Simulation summary

At the DFT-PBEsol level, LiCsGeF₆ (C2) shows an optical transition energy (median) of 13.85 eV.

At the MS-B86bl level, a neutral B interstitial in HfV2P (Cmcm) (24-atom cell) shows an electronic density of states near the Fermi level (within about 0.4 eV) of 0.517 states/eV per atom.

According to MS-PBEl, the (001) surface of yttrium silver selenide (Y₂AgSe) (Cmcm) (4.1 Å thin film) has a WF of 3.07 eV.

At the DFT-HSE06 level, the Cu_Zn defect in Ti-Nb-Zn compound TiNbZn₄ (F4̄3m) (1 in every 16 substituted) shows a spin polarisation in the vicinity of the Fermi level of -5.64 %, a net spin magnetisation per cell of 7.625 μB and a highest spin magnetic moment among all atomic sites of 1.175 μB.

According to r2SCAN+D3(BJ), the neutral V_Al defect (site 1 of 2) in indium aluminum nitride (In₃AlN₄) (Pm) (32-atom simulation cell) has a calculated width of the largest electronic gap close to EF of 0.313 eV and a calculated HOMO-LUMO energy gap ΔEHL of 0.313 eV.

According to DFT-r2SCAN, the Pb_In defect in chalcopyrite InCuTe₂ (1 in every 8 substituted) has a substitution energy of 0.92 eV.

At the DSH level, Te substituting for I (site 1 of 3) in CsRb4I5 (Immm) (1 in 15) (remark: doubtful) shows a calculated width of the largest electronic gap close to EF of 3.264 eV.

At the r2SCAN+D3(BJ) level, indium aluminum antimonide (In₆AlSb₇) (I4̄m2) shows a calculated width of the largest electronic gap close to EF of 0.265 eV and a calculated HOMO-LUMO energy gap ΔEHL of 0.265 eV.

According to vdW-DF3-opt1, the neutral Ag_Au defect (next to 3 Ag, 4 Au and 5 Zn) in Au-Ag-Zn compound Au₅Ag₄Zn₄ (P1̄) (26-atom simulation cell) (remark: doubtful) has an electronic density of states near the Fermi level (within about 0.4 eV) of 0.308 states/eV per atom.

According to HISS, the Cd_Fe defect in scandium iron sulfide (Sc₂FeS₄) (I4₁/amd) (1 in every 4 substituted) has a net spin magnetisation per cell of 12 μB and a highest spin magnetic moment among all atomic sites of 3.541 μB.

According to r2SCAN+SOC, the As_Se defect in HgCu₂SiSe₂Te₂ (C2) (1 in every 8 substituted) (remark: doubtful: it includes the strain energy of another functional's geometry) has a substitution energy of 0.81 eV.

At the mBEEF level, AlGa₄P₄As(100) surface (I4̄m2) (7.8 Å thin film) shows an ionization energy of 5.74 eV.

According to DFT-r2SCAN, the Se_P defect (site 3 of 3) in In₇NP₆ (Cm) (1 in every 12 substituted) has a lattice constant a of 7.105 Å, a unit-cell parameter b of 28.71 Å, a lattice constant c of 4.115 Å, a mean dopant–neighbour distance over the 4 closest atoms of 2.735 Å and a change in cell volume per atom of 1.647 %.

According to PET-OMat-S (machine-learned potential), the neutral V_Cu defect in Rh-Pt-Cu compound RhPtCu₂ (P4/mmm) (32-atom supercell, referenced to the pure elements) has a defect formation energy of 1.41 eV.

According to DFT-HSE06, cadmium tin oxide (CdSnO₃) (R3̄c) has a formation energy from the elements of -1.46 eV per atom.

At the r2SCAN+rVV10 level, the neutral Vac_Ru defect in Mg-V-Ru compound MgVRu₂ (P4/mmm) (32-atom simulation cell) shows an electronic density of states near the Fermi level (within about 0.4 eV) of 0.665 states/eV per atom.

At the DFT-PBEsol level, titanium gallium aluminum nitride (Ti₄GaAlN₂) (P6̄m2) shows an electronic density of states near the Fermi level (within about 0.2 eV) of 0.432 states/eV per atom, a VRH shear modulus G of 122.4 GPa, a polycrystalline Young's modulus (Hill) of 295.9 GPa, a c11 of 326.9 GPa, a c12 of 81.44 GPa and a c13 of 100.2 GPa.

At the DFT-HSE06 level, the (112̄0) surface of Sc-Au-In compound Sc₄Au₃In (R3̄m) (12.0 Å thin film) shows a calculated Eg of 0.00 eV.

According to DFT-r2SCAN, wurtzite BP(101̄0) surface (13.8 Å thin film) has an ionization energy of 5.09 eV.

At the DFT-PBEsol level, Zn₄S₃Te (I4̄2m) shows a c33 of 95.47 GPa, a c44 of 43.22 GPa, a maximum phonon frequency at Γ (simulation cell) of 316.1 cm^-1, a Poisson's ratio (Voigt–Reuss–Hill average) of 0.307, an isotropic aggregate VP of 4.848 km/s and an isotropic aggregate VS of 2.560 km/s.

According to DFT-HSE06, the Hg_Cu defect in CuBC₄N₄ (P4̄3m) (1 in every 4 substituted) has a calculated HOMO-LUMO energy gap ΔEHL of 1.613 eV, a net spin magnetisation per cell of 1 μB and a highest spin magnetic moment among all atomic sites of 0.499 μB.

According to MACE-MPA-0 (machine-learned potential), K2IBr3 (C2/m) has a VRH shear modulus G of 1.77 GPa, a polycrystalline Young's modulus (Hill) of 5.01 GPa, a maximum phonon frequency at Γ (simulation cell) of 194.0 cm^-1, a mixing energy relative to KBr₂ and KI₂ in the C2/m structure of -49.96 meV/atom, a Poisson's ratio (Voigt–Reuss–Hill average) of 0.419 and an isotropic aggregate VP of 2.168 km/s.

At the r2SCAN+rVV10 level, the neutral V_Al defect in Sr-Mg-Al compound SrMg₆Al₂ (P4/mmm) (72-atom supercell, referenced to the pure elements) shows a defect formation energy of 0.73 eV.

According to DFT-r2SCAN, Ag substituting for Zn in zinc-blende ZnS (F-43m) (1 in 27) has a lattice constant a of 5.400 Å, a mean dopant–neighbour distance over the 4 closest atoms of 2.469 Å and a change in cell volume per atom of 0.580 %.

At the r2SCAN+D3(BJ)-ATM level, a sheet of InSbS2Se (P21/m) (1 layer) shows a cleaving energy of 0.40 J/m^2.

According to r2SCAN+D3(BJ)-ATM, a neutral Mg vacancy (next to 3 Se and 1 Te) in MgCd3Se2Te2 (P3m1) (48-atom cell) (remark: doubtful: the moment doesn't fit the electron count, so bands are partly filled on this k-mesh) has a net spin magnetisation per cell of 1.116 μB and a highest spin magnetic moment among all atomic sites of 0.166 μB.

According to PBEsol+D3(BJ), Cs₂IBr₃F₂ (I4mm) (remark: doubtful: it includes the strain energy of another functional's geometry) has a formation energy from the elements of -1.63 eV per atom.

At the DFT-HSE06 level, the neutral V_N defect (next to 4 Ti and 2 Zr) in chromium titanium zirconium nitride (CrTi₂ZrN₄) (P4/mmm) (32-atom simulation cell) (remark: doubtful) shows a net spin magnetisation per cell of 13.06 μB.

According to DFT-r2SCAN, the Pd_Ir defect in Ir-Cu-Zn compound Ir₂CuZn₅ (I4/mmm) (1 in every 8 substituted) has an electronic density of states near the Fermi level (within about 0.4 eV) of 0.331 states/eV per atom.

At the DFT-r2SCAN level, the (100) surface of BaAgBi (P4/nmm) (10.0 Å film) shows an average nearest-neighbor distance ⟨dNN⟩ of 3.064 Å, a geometric slab thickness excluding atomic radii of 7.602 Å and a minimum atomic pair distance r_min of 2.871 Å.

At the DFT-PBEsol level, the Te_Bi defect in K-Zn-Bi compound K₄ZnBi₂ (C222₁) (1 in every 8 substituted) shows a substitution energy of -0.61 eV.

According to DFT-r2SCAN, the (112̄0) surface of hafnium zinc carbide (Hf₂ZnC) (R3̄m) (4.9 Å thin film) has an electronic density of states near the Fermi level (within about 0.2 eV) of 0.902 states/eV per atom.